First-principles data

Compound, System, Method, Remark, Fermi level above the amorphous La2O3 VBM at which charge states 0 and -2 have equal formation energy [eV]
complex of one oxygen vacancy and 2 fluorine atoms near the a-La2O3/a-SiO2 interface, 0.5 Å from interface 1 on the amorphous La2O3 side, HISS, one site in one model; the same calculation in HSE06 missed its lab check, 4.19